Calculated properties

## Ga<sub>5</sub>Mn<sub>2</sub>Ti (I4/mmm, No. 139), (100) slab, film thickness 9.5 Å
vdW-DF-C09 results
remark: doubtful: it includes the strain energy of another functional's geometry
surface energy σ: 1.75 J m-2

## MgPtPdAg (Pmmm), neutral Ag-on-Pt antisite, 32-atom cell, from the pure elements
LDA results
remark: doubtful: it includes the strain energy of another functional's geometry
E<sub>f</sub>: 0.14 eV

## Pd<sub>3</sub>YMg<sub>2</sub> (P4/mmm, No. 123), neutral V<sub>Y</sub>, supercell of 24 atoms
r2SCAN results
DOS within ~0.4 eV of E<sub>F</sub>: 0.396 states/eV per atom

## Ag2ClBr (Fmm2), (010) surface, 17.7 Å film
PBEsol results
electron affinity χ: 4.59 eV

## AlCuPt<sub>2</sub> (Pmmm, No. 47), Ag<sub>Cu</sub>, 1-in-8 replacement
r²SCAN+rVV10 results
DOS within ~0.4 eV of E<sub>F</sub>: 0.235 states/eV per atom

## Ta<sub>2</sub>CN (Cmc2<sub>1</sub>, No. 36), (110) slab, film thickness 12.4 Å
r2SCAN results
surface energy σ: 2.90 J m-2

## ZnTe (P-3m1, No. 164), neutral Te<sub>Zn</sub>, supercell of 36 atoms
revM06 results
calculated width of the largest electronic gap close to E<sub>F</sub>: 3.214 eV
calculated energy separation between the highest filled and lowest empty states: 3.214 eV
experiment: undoped ZnTe (cubic, F-43m): band gap = 2.26 eV (300 K)

## GaLa<sub>4</sub>Sb (C2/c, No. 15), neutral V<sub>Ga</sub>, relative to the pure elements, supercell of 24 atoms
r2SCAN results
E<sub>f</sub>: 2.29 eV

## OsBaF<sub>6</sub> (R-3m, No. 166), Y<sub>Ba</sub>, 1-in-4 replacement
PET-OMat-S (machine-learned potential) results
ΔE<sub>sub</sub>: 0.76 eV

## La<sub>2</sub>LiO<sub>3</sub>H (Immm, No. 71), (010) slab, film thickness 3.7 Å
N12-SX results
VBM depth below vacuum: 5.23 eV

## CaSrSb (I4/mmm, No. 139)
r2SCAN results
directional harmonic mean hole mass ⟨1/m<sub>h</sub>*⟩⁻¹: 1.499 m_e

## Cu<sub>2</sub>Rb<sub>3</sub>CsAs<sub>2</sub> (Pm, No. 6), Sn<sub>As</sub> (9-fold site), 12.5% Sn doping
HSE06 results
lattice constant a: 6.392 Å
b: 6.414 Å
lattice parameter c: 6.979 Å
avg. dopant–NN distance (2 neighbors): 2.552 Å
relative change in volume per atom: 2.886 %

## MgVO3 (Cmcm), Mn substituting for Mg, 1 in 6
HSE06 results
lattice constant a: 5.273 Å
b: 10.14 Å
lattice parameter c: 5.224 Å
avg. dopant–NN distance (5 neighbors): 2.093 Å
relative change in volume per atom: 1.071 %

## Cd3Zn2Te5 (Cm)
PBEsol results
CBM effective mass: 0.06 m_e

## Mo<sub>6</sub>Nb<sub>2</sub>Ti (P-1, No. 2)
PBEsol results
calculated energy gap: 0.00 eV

## B2 AlNi (Pm-3m, No. 221), Ag<sub>Al</sub>, 1-in-16 replacement
r2SCAN results
lattice constant a: 2.874 Å
avg. dopant–NN distance (8 neighbors): 2.586 Å
relative change in volume per atom: 1.190 %